First-principles data

CoCu3Ni (Cm) by PET-OMat-S (machine-learned potential) (remark: doubtful: the cell and its end members may not have kept one structure) => mixing enthalpy with respect to I4/m Co4Ni and I4/m Cu4Ni 98.04 meV per atom